## tetragonal Mg-Hf-Ti-Rh compound Mg2HfTiRh4 [P4/mmm]
r2SCAN results
L*: 70
CIELAB red-green coordinate a*: 7
CIELAB b*: -9
CIELAB chroma: 11

## monoclinic Cs2(OH)At [P2_1/m]
r2SCAN+rVV10 results
splitting of the top two valence bands: 0.00 eV

## Ba2Cu7(AsO4)6 [P-1]
r2SCAN results
stiffness coefficient c44: 38.7 GPa
stiffness coefficient c55: 46.9 GPa
stiffness coefficient c66: 37.4 GPa
stiffness coefficient c14: 3.0 GPa
stiffness coefficient c15: -8.1 GPa
stiffness coefficient c16: -17.4 GPa

## rhombohedral sodium zirconium vanadium oxide NaZr2V3O12 [R-3c]
r2SCAN shifted to the HSE06 gap results
direct optical absorption onset E_onset at 1 μm⁻¹: 4.69 eV
calculated optical absorption onset relative to E_g: 0.27 eV
direct optical absorption onset E_onset at 10 μm⁻¹: 4.96 eV
α_direct at λ = 589 nm: 0.00 per μm
ideal PCE at 0.5 μm absorber thickness (direct transitions only): 0.0 %